First-principles data

When In$_{\mathrm{Si}}$ in 4H-silicon carbide (4H polytype, charge 0, spin 1/2, on the hexagonal site of Si, about C1 symmetry, nucleus: Si with 4 C at 1.86 to 1.89 Å, 5.01 Å from the atom with the most spin) is calculated with r2SCAN on HSE06 geometries (remark: rough, as it's sensitive to the k-mesh; the isotropic part lacks core polarization), the Fermi-contact hyperfine coupling a for silicon-29 is 14.7 MHz and the b(²⁹Si) (A∥ = a + 2b) is -2.39 MHz. When Ge$_{\mathrm{Si}}$–Co$_{\mathrm{i}}$ in diamond cubic silicon (Fd-3m) (charge +1, spin 1, about C2v symmetry, nucleus: Si with 4 Si at 2.36 to 2.39 Å and 1 Co at 2.75 Å, 2.75 Å from the atom with the most spin, mean of 4 alike) is calculated with PBEsol on HSE06 geometries (remark: the isotropic part lacks core polarization), the Fermi-contact hyperfine coupling a for silicon-29 is -6.91 MHz and the b(²⁹Si) (A∥ = a + 2b) is -1.88 MHz.